Simulation summary

TaVO4 [Cmmm] was studied in r2SCAN+U (remark: has imaginary modes), where its most imaginary phonon frequency equals -33 cm-1 and its highest phonon frequency equals 819 cm-1. Within r2SCAN+U, LaMo(PO4)2 [P-3m1] (remark: has imaginary modes) is found to have a most imaginary phonon frequency of -67 cm-1, a highest phonon frequency of 1199 cm-1 and a highest longitudinal phonon frequency at gamma of 1164 cm-1. Within r²SCAN, D03-ordered Fe3Al (remark: has imaginary modes) is found to have a most imaginary phonon frequency of -51 cm-1 and a highest phonon frequency of 367 cm-1. Within r2SCAN+rVV10, BaSr8As6 [R-3] (remark: has imaginary modes) is found to have a most imaginary phonon frequency of -11 cm-1, a highest phonon frequency of 200 cm-1 and a highest longitudinal phonon frequency at gamma of 200 cm-1. AuIrSe2 [R-3m] was studied in r²SCAN (remark: has imaginary modes), where its most imaginary phonon frequency equals -10 cm-1 and its highest phonon frequency equals 284 cm-1. Within r²SCAN, BaCaMgF6 [P-31c] (remark: has imaginary modes) is found to have a most imaginary phonon frequency of -27 cm-1, a highest phonon frequency of 512 cm-1 and a highest longitudinal phonon frequency at gamma of 512 cm-1. ZrVO4 [I41md] was studied in r2SCAN+U (remark: has imaginary modes), where its most imaginary phonon frequency equals -334 cm-1 and its highest phonon frequency equals 791 cm-1. ScF3 [Pm-3m] was studied in r²SCAN (remark: has imaginary modes), where its most imaginary phonon frequency equals -17 cm-1, its highest phonon frequency equals 672 cm-1 and its highest longitudinal phonon frequency at gamma equals 672 cm-1. C2H12N6O8S2Zn [I-42d] was studied in r2SCAN+rVV10 (remark: has imaginary modes), where its most imaginary phonon frequency equals -70 cm-1, its highest phonon frequency equals 3664 cm-1 and its highest longitudinal phonon frequency at gamma equals 3664 cm-1. Within r2SCAN+rVV10, BaSr2SnS4 [Imma] (remark: has imaginary modes) is found to have a most imaginary phonon frequency of -74 cm-1, a highest phonon frequency of 279 cm-1 and a highest longitudinal phonon frequency at gamma of 279 cm-1. Within r2SCAN+U, MnPtO4 [Cmmm] (remark: has imaginary modes) is found to have a most imaginary phonon frequency of -71 cm-1. Within r2SCAN+rVV10, BiO(NO3) [Aem2] (remark: has imaginary modes) is found to have a most imaginary phonon frequency of -51 cm-1, a highest phonon frequency of 1641 cm-1 and a highest longitudinal phonon frequency at gamma of 1641 cm-1. Cu2RuO5 [P4mm] was studied in r2SCAN+rVV10 (remark: has imaginary modes), where its most imaginary phonon frequency equals -19 cm-1, its highest phonon frequency equals 1029 cm-1 and its highest longitudinal phonon frequency at gamma equals 1024 cm-1. Within r2SCAN+rVV10, Ca4O3(OH)2 [P-3m1] (remark: has imaginary modes) is found to have a most imaginary phonon frequency of -184 cm-1, a highest phonon frequency of 3813 cm-1 and a highest longitudinal phonon frequency at gamma of 3813 cm-1. BaMgMo2O8 [P-3m1] was studied in r²SCAN (remark: has imaginary modes), where its most imaginary phonon frequency equals -45 cm-1 and its highest phonon frequency equals 979 cm-1. Within r²SCAN, SrCaLaBiO6 [P-4n2] (remark: has imaginary modes) is found to have a most imaginary phonon frequency of -173 cm-1, a highest phonon frequency of 711 cm-1 and a highest longitudinal phonon frequency at gamma of 711 cm-1. Within r²SCAN, AgAsSe [P21] (remark: has imaginary modes) is found to have a most imaginary phonon frequency of -19 cm-1. Within r2SCAN+rVV10, K2OsBr6 [I4/mmm] (remark: has imaginary modes) is found to have a most imaginary phonon frequency of -29 cm-1, a highest phonon frequency of 246 cm-1 and a highest longitudinal phonon frequency at gamma of 246 cm-1. KAg2SbS4 [I-42m] was studied in r2SCAN+rVV10 (remark: has imaginary modes), where its most imaginary phonon frequency equals -11 cm-1, its highest phonon frequency equals 392 cm-1 and its highest longitudinal phonon frequency at gamma equals 392 cm-1. AgInSnSe3 [Cmcm] was studied in r2SCAN+rVV10 (remark: has imaginary modes), where its most imaginary phonon frequency equals -22 cm-1, its highest phonon frequency equals 221 cm-1 and its highest longitudinal phonon frequency at gamma equals 221 cm-1. Within r²SCAN, cubic perovskite SrZrO3 (remark: has imaginary modes) is found to have a most imaginary phonon frequency of -178 cm-1, a highest phonon frequency of 858 cm-1 and a highest longitudinal phonon frequency at gamma of 766 cm-1. Within r2SCAN+U, CuZnNiF6 [P42nm] (remark: has imaginary modes) is found to have a most imaginary phonon frequency of -25 cm-1, a highest phonon frequency of 550 cm-1 and a highest longitudinal phonon frequency at gamma of 541 cm-1. Within r2SCAN+rVV10, CuInZrTeSe2 [Cmcm] (remark: has imaginary modes) is found to have a most imaginary phonon frequency of -20 cm-1. Sr4ScMoO8 [P2/m] was studied in r2SCAN+U (remark: has imaginary modes), where its most imaginary phonon frequency equals -432 cm-1 and its highest phonon frequency equals 853 cm-1.